Computed values

PBEsol predicts that Li2AcBS4 in #121 has an elastic stiffness constant C13 of 47.26 GPa, an elastic stiffness constant C33 of 95.02 GPa, an elastic stiffness constant C44 of 33.19 GPa, a polycrystalline Poisson's ratio ν (Hill average) of 0.279, a longitudinal acoustic velocity (polycrystalline average) of 5.158 km s⁻¹ and a polycrystalline transverse sound velocity of 2.855 km s⁻¹.